Calculated properties

| compound | space group | system | functional | remark | relaxation volume in charge state +1 with the Fermi level at the valence band maximum [Å³] | Ω_rel for q = +1 with EF at the conduction-band minimum [Å³] | sensitivity of the defect formation energy to biaxial tensile strain in the (001) plane, charge state +1, electron chemical potential at the VBM [meV/%] | dE^f/dε under [100] uniaxial tension, charge state +1, EF = EV [meV/%] |
|---|---|---|---|---|---|---|---|---|
| β-Ga2O3 | C2/m | Sn on Ga's site, in its lowest form at each charge | DD-r2SCAN | not checked against measurements | 6.2 | 13.3 | -98 | -16 |